First-principles data

Q: What does SG4 give for the Au2Ag2SnBi (100) surface (I4mm) (4.1 Å film)?
A: The E_vac − E_F is 3.61 eV.

Q: What does HSE06 hybrid DFT give for the AuCu2Sn4 (0001) surface (R-3m) (8.9 Å film)?
A: The near-Fermi-level density of states (DOS, window half-width ≈ 0.2 eV) is 0.357 states/eV per atom.

Q: What does DFT (PBEsol) give for BaSrCrO4 (P21/m)?
A: The net spin moment is 0.29 Bohr magnetons per atom.

Q: What does HSE06 hybrid DFT give for the Ta2Se3 (110) surface (P21/m) (8.9 Å film) (remark: doubtful: this k-mesh is coarse for a metal)?
A: The ionisation energy is 3.80 eV.

Q: What does r2SCAN0 give for a neutral In-on-Al antisite (next to 4 As) in In4Al4P3As5 (Cm) (32-atom cell)?
A: The calculated width of the largest electronic gap close to E_F is 2.526 eV and the calculated energy gap between occupied and unoccupied states is 2.526 eV.

Task: estimate the HSE06 hybrid DFT result for the TiIrPdCu (110) surface (F-43m) (4.3 Å film).
Answer: near-Fermi-level density of states (DOS, window half-width ≈ 0.2 eV) 0.404 states/eV per atom

Task: estimate the HSE06 hybrid DFT result for a P substitutional on As (site 1 of 2) in Al4As3Sb (I-42m) (1 in 15).
Answer: energy of substitution -0.07 eV

Task: estimate the r2SCAN meta-GGA result for a Fe substitutional on Mn in Hf2CrMn3 (R-3m) (1 in 12) (remark: doubtful).
Answer: a-axis lattice constant 5.169 Å, lattice parameter c 12.01 Å, average distance from the impurity site to the 6 nearest atoms 2.534 Å and change in cell volume per atom -0.787 %

Q: What does N12 give for a neutral vacancy on the Ir sublattice in LaIr3Zn2 (P6/mmm) (36-atom cell, from the pure elements) (remark: doubtful: it includes the strain energy of another functional's geometry)?
A: The formation energy is 1.31 eV.

Task: estimate the SevenNet-0 (machine-learned potential) result for the BaVAsO6 (11-20) surface (P312) (5.0 Å film).
Answer: surface energy γ 0.21 J m⁻²

Q: What does r2SCAN meta-GGA give for CaH2O2 (P-3m1)?
A: The a-axis lattice constant is 3.584 Å and the lattice parameter c is 4.837 Å.
Experiment gives CaH2O2 (P-3m1) a = 3.593 Å (portlandite, cadmium iodide type).

Q: What does r2SCAN+rVV10 give for a neutral S vacancy (site 2 of 3) in Ti3InS6 (P-3m1) (30-atom cell)?
A: The near-Fermi-level density of states (DOS, window half-width ≈ 0.4 eV) is 0.530 states/eV per atom.

Q: What does DFT (PBEsol) give for NiBiTe (Pmn21)?
A: The Debye temperature Θ_D from the average sound velocity is 228.1 K.

Task: estimate the DFT (PBEsol) result for TiRuFeAl (F-43m).
Answer: bulk elastic modulus 208 GPa

Task: estimate the MACE-MPA-0 (machine-learned potential) result for Ca3MgIn4 (P4/mmm) (remark: without LO-TO splitting).
Answer: top zone-centre optical mode 156 cm-1

Task: estimate the r2SCAN+SOC result for the (110) surface of RuH (Fm-3m) (8.4 Å film).
Answer: E_vac − E_F 4.27 eV

Task: estimate the r2SCAN+rVV10 result for Ti4FeZn (P4/mmm).
Answer: near-Fermi-level density of states (DOS, window half-width ≈ 0.4 eV) 0.725 states/eV per atom

Task: estimate the DFT-LDA result for the (100) surface of LaCuNiGe2 (P4/nmm) (4.2 Å film).
Answer: E_vac − E_F 3.23 eV

Task: estimate the HSE06 hybrid DFT result for YSc4N5 (I4/m).
Answer: calculated band gap E_g 0.99 eV

Q: What does DFT (PBEsol) give for Ra2ZrO4 (I4/mmm)?
A: The bulk elastic modulus is 109 GPa.

Q: What does DFT (PBEsol) give for the Ta5NbMo6 (001) surface (Immm) (20.3 Å film)?
A: The E_vac − E_F is 4.69 eV.

Task: estimate the N12-SX result for the BaSrPdGa (11-20) surface (R3m) (8.9 Å film).
Answer: calculated band gap E_g 0.00 eV

Task: estimate the HSE06 hybrid DFT result for the La4CoBi2 (100) surface (I4/mmm) (9.9 Å film).
Answer: calculated band gap E_g 0.00 eV

Q: What does HSE12s give for the CsKNaP (10-10) surface (P-3m1) (4.5 Å film)?
A: The calculated band gap E_g is 0.19 eV.